Q: What does DFT-r2SCAN give for CaZnOS [Cmc21]?
A: The largest shear thickness coupling k2 is 3.3 %, the largest clamped film e31f is 0.45 C/m² and the largest harvesting figure is 2.5 GPa.

Q: What does r2SCAN+rVV10 and r2SCAN give for Ag2ZnSiTe4 [I-4]?
A: The largest shear thickness coupling k2 is 1.0 %, the largest clamped film e31f is 0.16 C/m² and the largest harvesting figure is 0.3 GPa.

Task: estimate the DFT-r2SCAN result for CaLaGa3OS6 [P21].
Answer: largest shear thickness coupling k2 0.7 %, largest clamped film e31f 0.23 C/m² and largest harvesting figure 0.56 GPa

Task: estimate the r2SCAN+rVV10 and r2SCAN result for MgCd₄S₅ [I-4].
Answer: largest shear thickness coupling k2 5.9 %, largest clamped film e31f 0.38 C/m² and largest harvesting figure 2.0 GPa

Q: What does DFT-r2SCAN give for MgBeS₂ [Cm]?
A: The largest shear thickness coupling k2 is 1.8 %, the largest clamped film e31f is 0.31 C/m² and the largest harvesting figure is 1.4 GPa.

Q: What does r2SCAN and HSE06 give for Y₃GeO₇ [C222₁]?
A: The largest shear thickness coupling k2 is 0.2 %, the largest clamped film e31f is 0.17 C/m² and the largest harvesting figure is 0.23 GPa.

Task: estimate the DFT-r2SCAN result for Ba₃Zn₅In₂O₁₁ [F-43m].
Answer: largest shear thickness coupling k2 2.0 %, largest clamped film e31f 0.41 C/m² and largest harvesting figure 1.3 GPa

Q: What does r2SCAN+U and HSE06 give for K3Co2F7 [C2]?
A: The largest shear thickness coupling k2 is 0.0 %, the largest clamped film e31f is 0.02 C/m² and the largest harvesting figure is 0.01 GPa.

Task: estimate the DFT-r2SCAN result for AgBi₄F₁₃ [I-4].
Answer: largest shear thickness coupling k2 6.7 %, largest clamped film e31f 0.93 C/m² and largest harvesting figure 2.9 GPa

Q: What does DFT-r2SCAN give for Nb₂FePtSn₂ [I-42d]?
A: The largest shear thickness coupling k2 is 13.0 %, the largest clamped film e31f is 2.59 C/m² and the largest harvesting figure is 18.3 GPa.

Q: What does r2SCAN+U and HSE06 give for Bi2CuFeO6 [R3]?
A: The largest shear thickness coupling k2 is 21.5 %, the largest clamped film e31f is 2.71 C/m² and the largest harvesting figure is 12.7 GPa.

Q: What does DFT-r2SCAN give for Pr3Si6N11 [P4bm]?
A: The largest shear thickness coupling k2 is 2.4 %, the largest clamped film e31f is 0.02 C/m² and the largest harvesting figure is 0.01 GPa.

Q: What does DFT-r2SCAN give for Cu₂ZnSiSe₃S [Cm]?
A: The largest shear thickness coupling k2 is 0.1 %, the largest clamped film e31f is 0.06 C/m² and the largest harvesting figure is 0 GPa.

Q: What does r2SCAN+rVV10 and r2SCAN give for SrAg₂SnSe₄ [I222]?
A: The largest shear thickness coupling k2 is 0.3 %, the largest clamped film e31f is 0.16 C/m² and the largest harvesting figure is 0.23 GPa.

Task: estimate the r2SCAN+U and HSE06 result for NiGeO₂ [P1].
Answer: largest shear thickness coupling k2 31.4 %, largest clamped film e31f 3.12 C/m² and largest harvesting figure 41.9 GPa

Q: What does r2SCAN+rVV10 and r2SCAN give for YAgTeSe [P2₁]?
A: The largest shear thickness coupling k2 is 2.4 %, the largest clamped film e31f is 0.52 C/m² and the largest harvesting figure is 1.8 GPa.